Computed values

hafnium zirconium oxide (HfZrO4) [No. 65], Ca dopant on a Hf site (Ca_{Hf}), chemical potentials referenced to the elemental phases by rev-vdW-DF2 with HSE06 band edges (remark: not checked against measurements) → formation energy for EF in the middle of the band gap 2.92 eV, stable charge state q at midgap EF -2 e
gallium aluminum antimonide (GaAlSb2) [No. 115], interstitial Ni (Ni_{i}), ordered compound, μi set to the pure elements by r²SCAN+rVV10 with HSE06 band edges (remark: a lower state may be missing; not checked against measurements) → formation energy for EF in the middle of the band gap 1.29 eV, stable charge state q at midgap EF 0.00 e